Computed values

gaseous W(CO)4(PF3)⁺, doublet, cation of: tetracarbonyl(trifluorophosphine)tungsten by ωB97X-D3(BJ) -> max. bond angle C-W-P 179 °